Computed values

[PBE0-D3(BJ)/SMD//B3LYP-D4] the aqueous cleavage of the Si-Si bond of SiH(OH)2-SiH3 (a cluster model of silicon) by F⁻, 3 further explicit waters, etchant at 1 mol/L, associative path (remark: this method missed its lab check): Gibbs energy of activation at 25 °C taken as the largest increase from the reactants or any preceding minimum = 48.3 kJ mol⁻¹, log10(k_Eyring/s⁻¹) per bond at 25 °C with 1 mol/L etchant = 4.3
[CCSD(T) with measured sublimation enthalpies] reaction Ru(tmm)(CO)3(g) + 11/3 O3(g) → Ru(s) + 4 CO2(g) + 3 CO(g) + 3 H2O(g), tmm: trimethylenemethane: ΔH(298 K) of reaction = -28.83 eV
[r2SCAN-D4//PBE0-D3(BJ)] gas-phase reaction Bi(OMe)3 + NH3 → Bi(NH2)(OMe)2 + MeOH (remark: not checked against measurements; the saddle lies below the separated products; the barrier from the reactants' complex may be much higher): one-step activation enthalpy at 298 K relative to the separated reactants = 20.9 kJ mol⁻¹
[rev-vdW-DF2] Al(CH3)2I adsorbed on Mo(321) (remark: some starts fell apart, so it may be short-lived): minimum adsorbate–surface Al–Mo distance = 2.68 Å, minimum adsorbate–surface C–Mo distance = 2.66 Å, minimum adsorbate–surface I–Mo distance = 2.86 Å, max. Al-C bond length (adsorbate) = 2.03 Å, r(Al–I) within the adsorbate = 3.02 Å
[r2SCAN+rVV10 + SOC] substitutional defect Fe_W in an unsupported 2H-WS2 sheet one monolayer thick (remark: such values missed their lab check): (+1/0) defect level above the top of the valence band = 0.05 eV, donor ionization energy (+1/0) = 1.66 eV, Fermi-level position of the +1/0 charge-state transition, with the vacuum level as zero = -5.67 eV, acceptor ionization energy (0/-1) = 1.09 eV, (0/-1) defect level below the bottom of the conduction band = 0.62 eV, Fermi-level position of the 0/-1 charge-state transition, with the vacuum level as zero = -4.63 eV
[ωB97M-V/C-PCM//B3LYP-D4] HF2⁻-mediated Sn–O bond scission in the SnO2 model cluster Sn(OH)3-OSn(OH)3 in water, 1 further explicit water, etchant at 1 mol/L, a path on which the metal first binds the new group (remark: this method missed its lab check; the change with temperature is unreliable; the metal has fewer neighbors than in many solids, so may react far more easily than its film; the metal may hold too few waters; with so few waters the separated reactants lie too high, so the etchant seems too reactive; ωB97M-V's barriers on metals are below measured ones; forms with a further bridge, which can be much lower, were left out): log10(k_Eyring/s⁻¹) per bond at 80 °C with 1 mol/L etchant = 5.0
[r2SCAN+rVV10] amorphous SiO2 with 4.1 OH per nm², reaction O-[C3H9Si]* + AlMe3 → O-AlMe2* + [C3H9Si]Me (AlMe3 = trimethylaluminium) at a full inhibitor layer of (dimethylamino)trimethylsilane (bound by SiMe3(NMe2) + H* → SiC3H9* + C2H7N; 2.8 per nm²), less one molecule per cell,, 1.45 nm² cell (remark: one patch of a glass that a learned potential made; the slab has a lower form): dTS(Si–C), reacting atoms = 2.42 Å, dTS(Al–O), reacting atoms = 1.87 Å, dTS(Si–O), reacting atoms = 2.03 Å, dTS(Al–C), reacting atoms = 2.09 Å
[PBE0-D3(BJ)/SMD//B3LYP-D4] Si–Si bond rupture in aqueous medium with F⁻ as the etching species (silicon represented by the cluster SiH2(OH)–SiH(SiH3)2), 3 further explicit waters, etchant at 1 mol/L, associative path (remark: this method missed its lab check; in ωB97M-V/SMD it lies below a neighboring minimum, so is no barrier from that side): relative Gibbs energy of TS2 (Si-Si cleavage, 25 °C, separated reactants = 0) = 36.4 kJ mol⁻¹
[r2SCAN+rVV10] Pca2₁ ZrO2, (111) film at -2% biaxial strain, uniform polarization reversal with oxygen crossing the cation planes, through Pbcm: mean anion displacement relative to the cations = 0.655 Å, average effective charge carried by an anion during switching = -2.02 e
[r2SCAN with half a core hole] a-InGaZnO4 at a low density of 4.75 g/cm³, O atom (neighbours Ga at 1.82 Å (which has 4 O), In at 2.13 Å (5 O), In at 2.22 Å (5 O)), defect-free, quenched sample 2, 1 eV broadening, energy scale calibrated to ZnO's measured peak (remark: not checked against measurements; a learned potential made the glass): absolute height of the 1st of 2 peaks in the oxygen K-edge absorption spectrum = 0.95 Mb, peak absorption cross section at the oxygen K edge (2nd peak out of 2) = 1.03 Mb
[ωB97M-V/SMD//B3LYP-D4] third transition state in the aqueous cleavage of the Ge-Ge bond of GeH(OH)2-GeH3 (a cluster model of germanium) by OH⁻, 3 further explicit waters, etchant at 1 mol/L, associative path; at this point: H transfer: partial charge on the central Ge from IAO population analysis = 1.44 e, IAO charge on the leaving Ge = -0.06 e
[HSE06-D3(BJ)//r2SCAN+rVV10] a-Si3N4 with 4.3 NH2/nm² and 4.3 NH/nm², full inhibitor layer of chlorotrimethylsilane (bound by SiMe3Cl + H* → SiC3H9* + HCl), 1.16 nm² cell, 2.6 molecules per nm² (remark: r2SCAN+rVV10 missed its lab check on layers' densities and losses; one patch of a glass that a learned potential made; the full layer is unfavourable at 200 °C and 100 Pa; the slab has a lower form; this layer may not form): average reaction energy per molecule = 0.15 eV, reaction energy for refilling the vacancy left by the most weakly bound molecule = 0.43 eV